Crystal  Space group  Case  Theory  Remark  Ionization potential [eV]  experimental value
hexagonal BN  P-6m2, no. 187  2D form, 2 ML  r2SCAN  doubtful  6.09  -
orthorhombic Li<sub>2</sub>GeO<sub>3</sub>  Cmc2<sub>1</sub>, no. 36  (100) facet, film 14.4 angstroms in thickness  PBEsol  -  6.24  -
monoclinic LaBa<sub>2</sub>TaO<sub>6</sub>  C2/m, no. 12  (010) facet, film 9.1 angstroms in thickness  PW91  -  4.84  -
In<sub>2</sub>Ga<sub>4</sub>SeS<sub>5</sub>  -  neutral vacancy on the sulfur sublattice (V<sub>S</sub>) (site 1 of 5) in a sheet, 36-site supercell  PBE  doubtful  5.53  -
monoclinic Cd<sub>2</sub>P<sub>3</sub>I  C2/c, no. 15  (001) facet, film 11.1 angstroms in thickness  PBEsol  doubtful: a missing or small moment may come from starting with too little spin, or none  4.99  -
trigonal InGaAs<sub>2</sub>  P3m1, no. 156  (11-20) facet, film 8.3 angstroms in thickness  r2SCAN  -  5.35  -
In2AlAs2Sb  Imm2  (010) surface, 6.5 Å film  HSE06  -  5.03  -
AlTaO4  I-4m2  (100) surface, 7.6 Å film  LDA  -  7.27  -
rhombohedral GaAlN<sub>2</sub>  R3m, no. 160  (11-20) facet, film 9.4 angstroms in thickness  r2SCAN  -  5.83  -
tetragonal CaHfO<sub>2</sub>Te  I4mm, no. 107  (100) facet, film 7.6 angstroms in thickness  HSEsol  -  3.48  -
rhombohedral InGaPSb  R3m, no. 160  (11-20) facet, film 4.3 angstroms in thickness  PBE+D3  -  5.27  -
Zr<sub>2</sub>TiSe<sub>6</sub>  -  2D form  r2SCAN  -  5.81  -
monoclinic Pb4 S1 Se1 Te2  C2/m, monoclinic  (010) surface plane, 4.4 Å thick layer  r2SCAN  -  4.90  -
rock-salt CdS  Fm-3m, no. 225  (001) facet, film 5.4 angstroms in thickness  PBE  -  5.27  CdS (P63mc): ionisation energy = 7.21 eV
Au2O3  Fdd2  (010) surface, 12.8 Å film  LDA  -  6.89  -
rhombohedral WSSe  R3m, no. 160  2D form, 4 ML  r2SCAN  doubtful  5.81  -
rhombohedral LaLuCO  R3m, no. 160  (11-20) facet, film 3.6 angstroms in thickness  PBEsol  -  2.48  -
monoclinic Te<sub>8</sub>Se  C2, no. 5  (100) facet, film 11.1 angstroms in thickness  PBEsol  -  4.79  -
α-NaS  P-62m  (10-10) surface, 17.7 Å film  PBEsol  -  3.78  -
trigonal CdZnTe<sub>2</sub>  P3m1, no. 156  (11-20) facet, film 8.8 angstroms in thickness  PBEsol  -  5.39  -
3C-AlN  -  (110) facet, film 12.4 angstroms in thickness  PBE0@PBE  -  7.01  AlN (P63mc): ionisation energy = 9.5 eV (air-exposed epitaxial film, unchanged after sputter and anneal, synchrotron ARUPS)
orthorhombic CdHgTe<sub>2</sub>  Pmc2<sub>1</sub>, no. 26  (110) facet, film 8.0 angstroms in thickness  PBEsol  -  5.10  -
trigonal SrCdSnH<sub>2</sub>  P3m1, no. 156  (11-20) facet, film 9.5 angstroms in thickness  PBEsol  -  4.32  -
trirutile ZnSb<sub>2</sub>O<sub>6</sub>  -  (001) facet, film 14.0 angstroms in thickness  PBE+D3(BJ)  -  6.90  -